Calculated properties

crystal	space group	functional	result
NbCoPt2	No. 123	DFT (r2SCAN)	magnitude of the Co spin magnetic moment with spin-orbit coupling 1.64 μB
monoclinic NiWO4	-	r2SCAN+U	average Bader charge of Ni 1.43 e; average Bader charge of W 3.18 e; average Bader charge of O -1.15 e